Calculated properties

[r2SCAN] hexagonal ordered TiSi₀.₅Ge₀.₅ (P-6m2), under biaxial strain of -2.4% in the (0001) plane: average Fermi velocity = 3.730 10⁵ m/s, E_strain = 9.337 meV/atom, mean in-plane stress σ_∥ (positive = tensile) = -3.432 GPa